Computed values

At the DFT (PBE) level, the tin germanide SnGe7 [Cm] shows a mean density of states in a window of roughly ±0.2 eV centred on E_F of 0.047 states/eV per atom. At the DFT (PBEsol) level, the strontium hafnium chromium oxide Sr2HfCrO6 [P4/mmm] shows a mean density of states in a window of roughly ±0.2 eV centred on E_F of 0.381 states/eV per atom, a spin polarisation in the vicinity of the Fermi level of 99.98 % and a largest atomic spin magnetic moment of 1.844 Bohr magnetons. At the SCAN level, the Fe-Co-Ni compound FeCo2Ni [C2/m] shows a mean density of states in a window of roughly ±0.2 eV centred on E_F of 0.668 states/eV per atom, an average electron speed at the Fermi level of 4.075 10⁵ m/s, a spin polarisation in the vicinity of the Fermi level of -59.36 % and a largest atomic spin magnetic moment of 2.900 Bohr magnetons. According to vdW-DF-C09, the tin molybdenum selenide SnMoSe4 [P3m1] (keeping the SnMoS4 lattice) (remark: doubtful) has a mean density of states in a window of roughly ±0.2 eV centred on E_F of 0.194 states/eV per atom. According to DFT (PBEsol), anti-NiAs-type niobium nitride (-3% (10-10) biaxial strain, out-of-plane dimension fixed) has a mean density of states in a window of roughly ±0.2 eV centred on E_F of 0.193 states/eV per atom, an average electron speed at the Fermi level of 5.350 10⁵ m/s, an E_strain of 53.19 meV per atom and a ⟨σ_∥⟩ (tension positive) of -28.69 GPa. According to DFT-LDA, the Li-Mg-Sn compound LiMg2Sn [Cm] (shear strain of +3% between the [100] and [010] directions) has a mean density of states in a window of roughly ±0.2 eV centred on E_F of 0.332 states/eV per atom, an average electron speed at the Fermi level of 8.922 10⁵ m/s, an E_strain of 1.050 meV per atom and a shear stress component of 0.543 GPa. According to r2SCAN meta-GGA, MoReS4 [Pm] (-0.5% uniaxial strain along [100]) has a mean density of states in a window of roughly ±0.2 eV centred on E_F of 0.494 states/eV per atom. At the DFT (PBE) level, Ca1 Hf1 O6 Ru1 Sr1 [F-43m] shows a mean density of states in a window of roughly ±0.2 eV centred on E_F of 0.262 states/eV per atom and a spin polarisation in the vicinity of the Fermi level of -93.63 %. According to DFT (PBE), the niobium lead sulfide Nb2PbS [Imm2] has a mean density of states in a window of roughly ±0.2 eV centred on E_F of 0.720 states/eV per atom and an average electron speed at the Fermi level of 2.714 10⁵ m/s. At the RPBE level, the Ni-Cu-Al compound NiCuAl2 [Cm] shows a mean density of states in a window of roughly ±0.2 eV centred on E_F of 0.237 states/eV per atom and an average electron speed at the Fermi level of 8.093 10⁵ m/s. At the WC level, MnFePd6 [P4/mmm] (on the lattice of MnFeNi6) shows a mean density of states in a window of roughly ±0.2 eV centred on E_F of 0.749 states/eV per atom, a spin polarisation in the vicinity of the Fermi level of -5.18 % and a largest atomic spin magnetic moment of 3.185 Bohr magnetons. According to PW91, SiC (silicon carbide) [P63/mmc] (+1% axial strain in the [11-20] direction) has a mean density of states in a window of roughly ±0.2 eV centred on E_F of 0.111 states/eV per atom. At the BLYP level, Sc6BSnSi [P-6] shows a mean density of states in a window of roughly ±0.2 eV centred on E_F of 1.624 states/eV per atom. At the rev-vdW-DF2 level, GaTe (gallium telluride) [F-43m] shows a mean density of states in a window of roughly ±0.2 eV centred on E_F of 0.893 states/eV per atom, an average electron speed at the Fermi level of 4.087 10⁵ m/s and an energy relative to the P-6m2 phase of 306.5 meV per atom. According to DFT (PBE), Mg2Cu3O5 [I-4m2] has a mean density of states in a window of roughly ±0.2 eV centred on E_F of 0.847 states/eV per atom and a largest atomic spin magnetic moment of 0.000 Bohr magnetons. At the DFT (PBE) level, C1 Hf1 N1 Ti1 [P4/mmm] shows a mean density of states in a window of roughly ±0.2 eV centred on E_F of 0.313 states/eV per atom and an average electron speed at the Fermi level of 6.383 10⁵ m/s.